With r2SCAN+rVV10, we obtain for a free-standing (001) slab of polar orthorhombic (Pca21) HfO2 with 12 cation layers (polar c axis, OH⁻ groups added to the positive face and H⁺ ions to the negative face, 1 of each per 26 Å² surface cell) (remark: not checked against measurements) a separation of cation layers 1 and 2 (layer 1 at the face with positive polarization charge) of 2.419 Å, a separation of cation layers 2 and 3 (layer 1 at the face with positive polarization charge) of 2.503 Å, a separation of cation layers 3 and 4 (layer 1 at the face with positive polarization charge) of 2.505 Å, a separation of cation layers 4 and 5 (layer 1 at the face with positive polarization charge) of 2.511 Å, a separation of cation layers 5 and 6 (layer 1 at the face with positive polarization charge) of 2.511 Å and a separation of cation layers 6 and 7 (layer 1 at the face with positive polarization charge) of 2.512 Å. Calculations on a free-standing (111) slab of polar orthorhombic (Pca21) ZrO2 with 8 cation layers (P along c, 1 F⁻ adsorbed on the P+ surface and 1 F substituting for O on the P− surface per 46 Å²) with r2SCAN+rVV10 (remark: not checked against measurements) yield a separation of cation layers 1 and 2 (layer 1 at the face with positive polarization charge) of 2.972 Å, a separation of cation layers 2 and 3 (layer 1 at the face with positive polarization charge) of 2.959 Å, a separation of cation layers 3 and 4 (layer 1 at the face with positive polarization charge) of 2.964 Å, a separation of cation layers 4 and 5 (layer 1 at the face with positive polarization charge) of 2.966 Å, a separation of cation layers 5 and 6 (layer 1 at the face with positive polarization charge) of 2.966 Å and a separation of cation layers 6 and 7 (layer 1 at the face with positive polarization charge) of 2.972 Å. Calculations on an unsupported 5-cation-layer Hf0.5Zr0.5O2 (010) slab cleaved from the antipolar Pbca phase (clean slab, Hf and Zr on alternating planes, indexed to a 10.0 × 5.2 × 5.1 Å bulk cell) with r2SCAN+rVV10 (remark: not checked against measurements) yield an interlayer spacing between cation layers 1 and 2 (numbered from the surface with the higher vacuum level) of 2.521 Å, an interlayer spacing between cation layers 2 and 3 (numbered from the surface with the higher vacuum level) of 2.628 Å, an interlayer spacing between cation layers 3 and 4 (numbered from the surface with the higher vacuum level) of 2.646 Å and an interlayer spacing between cation layers 4 and 5 (numbered from the surface with the higher vacuum level) of 2.549 Å.